DFT results

At the rev-vdW-DF2 level, the reaction Ru(dmbd)(CO)3* → Ru(CH3C(CH2)C(CH2)CH2)(CO)3* + H* on Al-terminated RuAl(100) precovered with 14.9 Al per nm² (1.61 nm² cell, dmbd: 2,3-dimethylbutadiene) (remark: the layer is metastable; DFT didn't follow the whole path) shows a TS C···H distance (bond cleavage) of 1.69 Å, a TS imaginary mode frequency with a frozen slab (absolute value) of 729 cm-1 and a net atomic Bader charges summed over the adsorbate in the transition state of -7.35 e. According to transition-state theory on r²SCAN+rVV10 (no better than guessing on published processes), the initial uptake of dicarbonyl(methylcyclopentadienyl)(nitrosyl)molybdenum after the inhibitor (dimethylamino)trimethylsilane (100 Pa; a layer with a one-molecule gap in each cell wherever it stays) on bare W(110) vs. amorphous Si3N4 (4.3 nm⁻² NH2, 4.3 nm⁻² NH) (precursor at 10 Pa) (remark: this method missed its lab check on sticking probabilities; first steps on ideal surfaces, not a film's selectivity; one patch of a glass that a learned potential made; the slab has a lower form; this approach missed its lab check on selectivity; uptake on W(110) may be too high) has a log10 of the uptake selectivity for W(110) over Si3N4 (ratio of rates) at 150 °C of 11.4, a log10 of the uptake selectivity for W(110) over Si3N4 (ratio of rates) at 250 °C of 10.3 and a log10 of the uptake selectivity for W(110) over Si3N4 (ratio of rates) at 350 °C of 9.5.